Computed values

Formula; Case; Theory; Remark; Result
dimerized Si(100)-(2×1) surface saturated with one H atom per dimer atom; reaction Si-H* + BuSH → Si-SBu* + H2 (BuSH = butanethiol), 1.18 nm² supercell, gas pressure 10 Pa; transition-state theory on ωB97M-V//r2SCAN+rVV10; "r2SCAN+rVV10 missed its lab check on sticking probabilities; with estimated vibrations"; "log10 of the net rate per site in s⁻¹ at 150 °C, for this reaction in the absence of competing ones -18.6; log10 of the net rate per site in s⁻¹ at 250 °C, for this reaction in the absence of competing ones -15.1; log10 of the net rate per site in s⁻¹ at 350 °C, for this reaction in the absence of competing ones -12.8; log10 of the net rate per site in s⁻¹ at 450 °C, for this reaction in the absence of competing ones -11.0"
amorphous WO3 with 4.1 OH/nm² (model of the native oxide on W); "reaction O-[C3H9Si]* + HfCl4 → O-HfCl3* + [C3H9Si]Cl at a full inhibitor layer of (dimethylamino)trimethylsilane (bound by SiMe3(NMe2) + H* → SiC3H9* + C2H7N; 2.7 per nm²), 1.46 nm² supercell, gas pressure 10 Pa"; transition-state theory on optB88-vdW//r2SCAN+rVV10; "not checked against measurements; from a constrained structure, not a true saddle; one patch of a glass that a learned potential made; with estimated vibrations"; "log10 of the net rate per site in s⁻¹ at 150 °C, for this reaction in the absence of competing ones -20.4; log10 of the net rate per site in s⁻¹ at 250 °C, for this reaction in the absence of competing ones -16.7; log10 of the net rate per site in s⁻¹ at 350 °C, for this reaction in the absence of competing ones -14.1"
bare TiN(100); "reaction Ru(C6H6)(chd) → Ru(chd)* + C6H6* (Ru(C6H6)(chd) = (benzene)(1,3-cyclohexadiene)ruthenium) at a full inhibitor layer of butanethiol (bound by BuSH → C4H9S* + ½ H2; 5.6 per nm²), less one molecule per cell,, 1.78 nm² cell, gas at 10 Pa"; transition-state theory on optB88-vdW//r2SCAN+rVV10; "not checked against measurements; from a constrained structure, not a true saddle; its electronic state is in doubt; the final products' energy is unknown; the inhibitors move aside, over an unknown barrier; the reference layer relaxed to a lower form; with estimated vibrations"; "log10 of the net rate per site in s⁻¹ at 150 °C, for this reaction in the absence of competing ones -44.7; log10 of the net rate per site in s⁻¹ at 250 °C, for this reaction in the absence of competing ones -36.3; log10 of the net rate per site in s⁻¹ at 350 °C, for this reaction in the absence of competing ones -30.6"
bare Co(0001); "reaction HfCl4 → HfCl3* + Cl* at a full inhibitor layer of butanethiol (bound by BuSH → C4H9S* + ½ H2; 6.1 per nm²), less one molecule per cell,, 1.47 nm² cell, gas at 10 Pa"; transition-state theory on rev-vdW-DF2//r2SCAN+rVV10; "not checked against measurements; from a constrained structure, not a true saddle; the product can fall back, so it assumes a further step that takes 1 s; the top may be a constrained point on the way into the layer; with estimated vibrations"; "log10 of the net rate per site in s⁻¹ at 150 °C, for this reaction in the absence of competing ones -11.1; log10 of the net rate per site in s⁻¹ at 250 °C, for this reaction in the absence of competing ones -11.1; log10 of the net rate per site in s⁻¹ at 350 °C, for this reaction in the absence of competing ones -11.3"
bare ruthenium(0001); "reaction Hf(NEtMe)4 → Hf(NEtMe)3* + NEtMe* (Hf(NEtMe)4 = tetrakis(ethylmethylamido)hafnium) at a full inhibitor layer of aniline (bound by aniline → C6H6N* + ½ H2; 1.9 per nm²), 1.57 nm² supercell, gas pressure 10 Pa"; transition-state theory on rev-vdW-DF2//r2SCAN+rVV10; "not checked against measurements; the product can fall back, so it assumes a further step that takes 1 s; with estimated vibrations"; "log10 of the net rate per site in s⁻¹ at 150 °C, for this reaction in the absence of competing ones -15.0; log10 of the net rate per site in s⁻¹ at 250 °C, for this reaction in the absence of competing ones -13.4; log10 of the net rate per site in s⁻¹ at 350 °C, for this reaction in the absence of competing ones -13.1"
amorphous HfO2 with 6.7 OH per nm²; "reaction O-H* + MoCl5 → O-MoCl4* + HCl at a full inhibitor layer of (dimethylamino)trimethylsilane (bound by SiMe3(NMe2) + H* → SiC3H9* + C2H7N; 2.5 per nm²), less one molecule per cell,, 1.19 nm² cell, gas at 10 Pa"; transition-state theory on rev-vdW-DF2//r2SCAN+rVV10; "not checked against measurements; from a constrained structure, not a true saddle; one patch of a glass that a learned potential made; the true top may be higher; with estimated vibrations"; "log10 of the net rate per site in s⁻¹ at 250 °C, for this reaction in the absence of competing ones -4.1; log10 of the net rate per site in s⁻¹ at 400 °C, for this reaction in the absence of competing ones -2.1; log10 of the net rate per site in s⁻¹ at 550 °C, for this reaction in the absence of competing ones -2.1"
amorphous Ta2O5 surface bearing 4.7 OH groups per nm²; reaction Ru(PhEt)(Et-chd) → Ru(PhEt)* + Et-chd (Ru(PhEt)(Et-chd) = (1-ethyl-1,4-cyclohexadiene)(ethylbenzene)ruthenium), 1.27 nm² supercell, gas pressure 10 Pa; transition-state theory on HSE06-D3(BJ)//r2SCAN+rVV10; "r2SCAN+rVV10 missed its lab check on sticking probabilities; a lower path may exist; a structure isn't fully relaxed; one patch of a glass that a learned potential made; the saddle may be that of another motion; the slab has a lower form; with estimated vibrations"; "log10 of the net rate per site in s⁻¹ at 150 °C, for this reaction in the absence of competing ones -22.5; log10 of the net rate per site in s⁻¹ at 250 °C, for this reaction in the absence of competing ones -16.0; log10 of the net rate per site in s⁻¹ at 350 °C, for this reaction in the absence of competing ones -13.2; log10 of the net rate per site in s⁻¹ at 450 °C, for this reaction in the absence of competing ones -11.8"
amorphous Al2O3 surface bearing 7.2 OH groups per nm²; "reaction [C2H5O]* + Mo(cht)(CO)3 → [C2H5O]Mo(cht)(CO)2* + CO (Mo(cht)(CO)3 = tricarbonyl(cycloheptatriene)molybdenum) at a full inhibitor layer of ethanol (bound by EtOH + OH* → C2H5O* + H2O; 5.4 per nm²), less one molecule per cell,, 1.11 nm² supercell, gas pressure 10 Pa"; transition-state theory on rev-vdW-DF2//r2SCAN+rVV10; "not checked against measurements; a spectator ligand has slipped on or left its metal; from a constrained structure, not a true saddle; one patch of a glass that a learned potential made; the slab has a lower form; with estimated vibrations"; "log10 of the net rate per site in s⁻¹ at 150 °C, for this reaction in the absence of competing ones -11.3; log10 of the net rate per site in s⁻¹ at 250 °C, for this reaction in the absence of competing ones -9.6; log10 of the net rate per site in s⁻¹ at 350 °C, for this reaction in the absence of competing ones -8.4"
β-Si3N4(0001) with 6.0 OH and 6.0 NH per nm², carrying the product of O-H* + MoO2(acac)2 → O-MoO2(acac)* + Hacac; reaction MoO2(acac)* + H2 → MoHO2* + Hacac, 1.50 nm² supercell, gas pressure 10 Pa; transition-state theory on r2SCAN+rVV10; "not checked against measurements; the slab has a lower form"; "log10 of the net rate per site in s⁻¹ at 150 °C, for this reaction in the absence of competing ones -14.8; log10 of the net rate per site in s⁻¹ at 250 °C, for this reaction in the absence of competing ones -10.6; log10 of the net rate per site in s⁻¹ at 350 °C, for this reaction in the absence of competing ones -8.1; log10 of the net rate per site in s⁻¹ at 450 °C, for this reaction in the absence of competing ones -6.5"
4H-SiC(0001), with one OH on each top Si atom; reaction O-H* + MoO2Cl2 → O-MoO2Cl* + HCl, 0.98 nm² cell, gas at 10 Pa; transition-state theory on optB88-vdW//r2SCAN+rVV10; "r2SCAN+rVV10 missed its lab check on sticking probabilities; a higher saddle may lie on the way; a lower path may exist; on the hexagonally stacked one of this polytype's two terraces"; "log10 of the net rate per site in s⁻¹ at 150 °C, for this reaction in the absence of competing ones -4.7; log10 of the net rate per site in s⁻¹ at 250 °C, for this reaction in the absence of competing ones -4.3; log10 of the net rate per site in s⁻¹ at 350 °C, for this reaction in the absence of competing ones -3.9; log10 of the net rate per site in s⁻¹ at 450 °C, for this reaction in the absence of competing ones -3.6"
model ruthenium native oxide, disordered RuO2 on Ru(0001), OH density 3.8 per nm²; "reaction O-[C4H12NSi]* + MoCl5 → O-MoCl4* + [C4H12NSi]Cl at a full inhibitor layer of bis(dimethylamino)dimethylsilane (bound by SiMe2(NMe2)2 + H* → SiC4H12N* + C2H7N; 1.9 per nm²), 1.57 nm² supercell, gas pressure 10 Pa"; transition-state theory on optB88-vdW//r2SCAN+rVV10; "not checked against measurements; a structure isn't fully relaxed; an upper limit; from a constrained structure, not a true saddle; its electronic state is in doubt; one patch of a glass that a learned potential made; the adsorbed precursor is ionized, so this holds only at about one per cell; the final products' energy is unknown; the true top may be higher; with estimated vibrations"; "log10 of the net rate per site in s⁻¹ at 250 °C, for this reaction in the absence of competing ones -18.6; log10 of the net rate per site in s⁻¹ at 400 °C, for this reaction in the absence of competing ones -14.9; log10 of the net rate per site in s⁻¹ at 550 °C, for this reaction in the absence of competing ones -12.5"
amorphous SiO2 surface bearing 4.1 OH groups per nm²; "reaction O-H* + HfCl4 → O-HfCl3* + HCl at a full inhibitor layer of acetic acid (bound by AcOH + OH* → C2H3O2* + H2O; 3.4 per nm²), less one molecule per cell,, 1.45 nm² supercell, gas pressure 10 Pa"; transition-state theory on rev-vdW-DF2//r2SCAN+rVV10; "not checked against measurements; one patch of a glass that a learned potential made; the slab has a lower form; with estimated vibrations"; "log10 of the net rate per site in s⁻¹ at 150 °C, for this reaction in the absence of competing ones 2.8; log10 of the net rate per site in s⁻¹ at 250 °C, for this reaction in the absence of competing ones 2.1; log10 of the net rate per site in s⁻¹ at 350 °C, for this reaction in the absence of competing ones 1.7"
bare W(110); "reaction [C2H5S]* + HfCl4 → Cl* + [C2H5S]HfCl3* at a full inhibitor layer of diethyl sulfide (bound by Et2S → C2H5S* + C2H5*; 2.7 per nm²), 1.48 nm² cell, gas at 10 Pa"; transition-state theory on r2SCAN+rVV10; "not checked against measurements; an unconfirmed saddle; the product can fall back, so it assumes a further step that takes 1 s; the separated products may be too high; with estimated vibrations"; "log10 of the net rate per site in s⁻¹ at 150 °C, for this reaction in the absence of competing ones -6.8; log10 of the net rate per site in s⁻¹ at 250 °C, for this reaction in the absence of competing ones -8.2; log10 of the net rate per site in s⁻¹ at 350 °C, for this reaction in the absence of competing ones -9.1"
bare Cu(111); "reaction Ru(EtCp)2 → C14H17Ru* + H* (by C-H scission; Ru(EtCp)2 = bis(ethylcyclopentadienyl)ruthenium) at a full inhibitor layer of 1-hexyne (bound by BuCCH → C6H9* + ½ H2; 6.1 per nm²), less one molecule per cell,, 1.48 nm² cell, gas at 10 Pa"; transition-state theory on optB88-vdW//r2SCAN+rVV10; "not checked against measurements; assumes that the H is carried off; the inhibitors move aside, over an unknown barrier; with estimated vibrations"; "log10 of the net rate per site in s⁻¹ at 150 °C, for this reaction in the absence of competing ones -19.9; log10 of the net rate per site in s⁻¹ at 250 °C, for this reaction in the absence of competing ones -16.2; log10 of the net rate per site in s⁻¹ at 350 °C, for this reaction in the absence of competing ones -13.7"
bare Mo(110); "reaction Ru(EtCp)2 → C14H17Ru* + H* (by C-H scission; Ru(EtCp)2 = bis(ethylcyclopentadienyl)ruthenium) at a full inhibitor layer of trimethoxy(propyl)silane (bound by Si(nPr)(OMe)3 → SiC5H13O2* + CH2O* + ½ H2; 2.0 per nm²), 1.54 nm² cell, gas at 10 Pa"; transition-state theory on r2SCAN+rVV10; "not checked against measurements; an unconfirmed saddle; assumes that the H is carried off; with estimated vibrations"; "log10 of the net rate per site in s⁻¹ at 150 °C, for this reaction in the absence of competing ones -1.5; log10 of the net rate per site in s⁻¹ at 250 °C, for this reaction in the absence of competing ones -1.5; log10 of the net rate per site in s⁻¹ at 350 °C, for this reaction in the absence of competing ones -1.5"
amorphous TiO2 with 4.1 OH per nm²; "reaction O-H* + HfCl4 → O-HfCl3* + HCl at a full inhibitor layer of acetic acid (bound by AcOH + OH* → C2H3O2* + H2O; 4.1 per nm²), less one molecule per cell,, 1.46 nm² cell, gas at 10 Pa"; transition-state theory on optB88-vdW//r2SCAN+rVV10; "not checked against measurements; one patch of a glass that a learned potential made; with estimated vibrations"; "log10 of the net rate per site in s⁻¹ at 150 °C, for this reaction in the absence of competing ones 4.2; log10 of the net rate per site in s⁻¹ at 250 °C, for this reaction in the absence of competing ones 4.1; log10 of the net rate per site in s⁻¹ at 350 °C, for this reaction in the absence of competing ones 4.1"